Calculated properties

When the reaction H2* → 2 H* on Ru(0001) precovered with 1.9 PhEt per nm² (1.59 nm² cell, PhEt: ethylbenzene) is calculated with optB88-vdW//rev-vdW-DF2 (remark: the same calculation in rev-vdW-DF2 missed its lab check on clean surfaces' barriers; the clean surface's cell may differ in width), the transition-state energy relative to that on the clean surface, both referenced to the gas phase is 0.15 eV.

We ran detailed balance with unit sticking on optB88-vdW//rev-vdW-DF2 on cyclo[CH(SiH3)CHCHCHCH] adsorbed on Si-terminated NiSi2(111) (remark: the same calculation in rev-vdW-DF2 missed its lab check on binding energies) and found that its base-10 logarithm of the desorption rate constant in s⁻¹ at 200 °C is 4.4, its base-10 logarithm of the desorption rate constant in s⁻¹ at 300 °C is 6.8 and its base-10 logarithm of the desorption rate constant in s⁻¹ at 400 °C is 8.4.

When the gas-phase reaction Rh(C5Me5)(chd) → Rh(C5Me5) + chd (chd: 1,3-cyclohexadiene) is calculated with a collision-limit estimate on PBE0-D3(BJ) (remark: not checked against measurements), the upper-limit estimate of log10(k$_∞$ / s⁻¹) at T = 200 °C is -17.4, the upper-limit estimate of log10(k$_∞$ / s⁻¹) at T = 300 °C is -10.7 and the upper-limit estimate of log10(k$_∞$ / s⁻¹) at T = 400 °C is -6.1.

When wurtzite Al$_{0.67}$Sc$_{0.33}$N containing 16.7 at.% boron relative to total cations ((0001) film, 0% biaxial strain, one Al$_{24}$Sc$_{16}$B$_8$N$_{48}$ SQS) is calculated with r2SCAN (remark: not checked against measurements), the open-circuit LA velocity along c, v$_L$^D is 8.53 km/s.

When Zr$_2$Ni$_2$Sn (space group P4/mbm, tetragonal) is calculated with RPBE (remark: not checked against measurements; the phonons aren't converged; the lattice has imaginary phonons at 295 K in one or more functionals), the ρ₀λ product along a (constant mean free path approximation) is 32.7 ×10⁻¹⁶ Ω m², the ρλ along the c axis at constant λ is 8.44 ×10⁻¹⁶ Ω m² and the orientation-averaged ρ₀λ figure of merit in the constant-mean-free-path approximation is 16.7 ×10⁻¹⁶ Ω m².

When Nb$_2$B$_3$ (space group Cmcm, orthorhombic) is calculated with PBEsol (remark: not checked against measurements), the (ħω_p,a)² is 31.1 eV², the (ħω_p,b)² is 23.4 eV² and the square of the intraband plasma energy along the c axis is 40.5 eV².

We ran ωB97M-V/SMD//B3LYP-D4 on the first intermediate of Ti–O bond scission in Ti(OH)$_2$F-OTi(OH)$_3$ (TiO$_2$ cluster model) by aqueous HF$_2$⁻ (3 further explicit waters, etchant at 1 mol/L, a path on which the metal first binds the new group; at this point: with the bond whole and a new group other than water on the metal) and found that its Wiberg bond order (WBO) of the titanium–oxygen bond to the leaving group is 0.91, its intrinsic atomic orbital (IAO) charge on the Ti center is 1.57 e and its q$_{IAO}$(leaving O) is -0.74 e.

When Al in place of one Ni atom 2.1 Å below the Al/Ni-terminated NiAl(110) surface is calculated with r2SCAN+rVV10 on rescaled rev-vdW-DF2 geometries (remark: the same calculation in rev-vdW-DF2 missed its lab check on pure metals), the incorporation energy of Al in place of Ni with respect to crystalline Al and ferromagnetic crystalline Ni is 1.26 eV and the E$_{seg}$ (vs. equivalent site 4.2 Å deep, negative when this site is preferred) is -0.43 eV.